Calculated properties

tetragonal Sn2Cu2Pr [P4/nmm, #129] was studied in DFT-HSE06, where its computed energy band gap equals 0.00 eV.

A neutral N-on-Zn antisite (4-fold site) in Zn2GeSiN4 [Pm] (32-atom cell) was studied in optB88-vdW, where its computed widest DOS gap near the Fermi level E_F equals 0.627 eV and its computed E_gap (HOMO-LUMO) equals 0.627 eV.

The B_Be defect in β-BeH2O2 (1/8 substitution) was studied in DFT (LDA), where its computed widest DOS gap near the Fermi level E_F equals 4.750 eV and its computed E_gap (HOMO-LUMO) equals 0.000 eV.

Within rMS-RPBEl, a neutral Rh-on-Pt antisite in W3Mo3RhPt [P-4m2] (32-atom cell) is found to have a N(E) within ~0.4 eV of E_F of 0.928 states/eV per atom.

monoclinic Al4Ni4CoTi (010) [Cm, #8] (t_film = 4.1 Å) was studied in r²SCAN+rVV10, where its N(E) within ~0.2 eV of E_F equals 0.683 states/eV per atom.

Within rMS-RPBEl, a sheet of Sb4S3Te3 [P2/m] (1 layer) (remark: doubtful: it includes the strain energy of another functional's geometry) is found to have a formation energy from the elements of -0.09 eV per atom.

Within DFT-r2SCAN, a (10-10) film of AlSiO3 (about 8 Å thick (on the ordered crystal's own axes), with Te for the outermost O) is found to have a valence band maximum below the vacuum level of 3.72 eV.

The Ge_Sb defect (next to 1 Ga and 3 In) in monoclinic Ga2In6As5Sb3 [Pm, #6] (1/6 substitution) was studied in DFT-r2SCAN, where its substitutional energy equals 0.75 eV.

A neutral S vacancy (site 3 of 10) in Hf2ZrSn2S10 [Cm] (30-atom cell, from the pure elements) was studied in SevenNet-0+D3(BJ) (machine-learned potential), where its formation energy equals 2.22 eV.

A neutral Cu vacancy (site 2 of 2) in NiCu2Si [I-4m2] (32-atom cell) was studied in r²SCAN+rVV10, where its N(E) within ~0.4 eV of E_F equals 0.421 states/eV per atom.

Within MACE-MPA-0 (machine-learned potential), cubic AlNiRuMn (110) [F-43m, #216] (t_film = 4.1 Å) is found to have a surface energy of 1.79 J/m².

The (001) surface of MgAgF4 [P21/c] (10.8 Å film) was studied in r²SCAN+SOC (remark: doubtful: it includes the strain energy of another functional's geometry), where its surface energy equals 0.63 J/m².

Within DFT-PBEsol, TlGaS2 [I222] is found to have a computed energy band gap of 0.35 eV. As measured, TlGaS2 (C2/c) has a band gap of 2.45 eV (direct).

Within SOGGA, the S_Te[0] defect (next to 2 Ge and 1 Sn) in monoclinic Sn2Ge2STe3 [Pm, #6] (32-atom cell, μ_i = μ_i(pure element)) (remark: doubtful: it includes the strain energy of another functional's geometry) is found to have a formation energy of -0.10 eV.

The Si_Ge[0] defect in orthorhombic ordered Ge0.125Si0.875 [Pmma, #51] (32-atom supercell, Si-rich conditions) was studied in DFT-PBEsol, where its formation energy equals 0.03 eV.

tetragonal Al4Ni5Sc [P4/mmm, #123] was studied in DFT-r2SCAN, where its cell length a equals 2.898 Å, its lattice parameter c equals 14.85 Å, its crystallographic density D_x equals 5.947 g cm⁻³, its mean nearest-neighbor separation equals 2.495 Å and its minimum nearest-neighbour distance equals 2.454 Å.

monoclinic BiSrO2Br (010) [P21/m, #11] (t_film = 10.6 Å) was studied in DFT-PBEsol, where its valence band maximum below the vacuum level equals 5.20 eV.

Within rMS-RPBEl, the As_Al[0] defect (site 4 of 5) in monoclinic Al5In2As4Sb3 [Cm, #8] (periodic cell with 42 atoms) is found to have a net spin magnetization integrated over the cell of 0.001 μ_B and a largest atomic spin magnetic moment of 0.000 μ_B.

Within SOGGA, Ti substituting for Mo in TaVMoRu [P4mm] (1 in 8) (remark: doubtful: it includes the strain energy of another functional's geometry) is found to have a substitutional energy of 0.14 eV.

The O_i[0] defect in trigonal IrMgP [P31m, #157] (periodic cell with 27 atoms) was studied in DFT-r2SCAN, where its largest displacement of a host atom equals 0.610 Å.

The O_i[0] defect in cubic Zn7Ta [Fm-3m, #225] (periodic cell with 32 atoms) was studied in DFT-r2SCAN, where its largest displacement of a host atom equals 0.164 Å.

orthorhombic HgCaSrP2 (110) [Cmc21, #36] (t_film = 12.3 Å) was studied in vdW-DF3-opt1, where its valence band maximum below the vacuum level equals 3.32 eV.

Within BEEF-vdW, CaAlGaB2O7 [R3c] (remark: doubtful) is found to have a m_h* (harmonic average over directions) of 6.358 m₀.

Within SevenNet-0 (machine-learned potential), CaPdMnGe2 [I-4m2] is found to have a lowest zone-center optical phonon frequency (negative if imaginary) of 50.32 1/cm.